DFT results

We ran HSE06 on SrZnGe$_{2}$O$_{6}$ in Cm, #8 and found that its total magnetic moment per atom is 0.00 μB/atom. When Al(SO4)(OH) in C2/c is calculated with r²SCAN+rVV10, the total magnetic moment per atom is 0.00 μB/atom.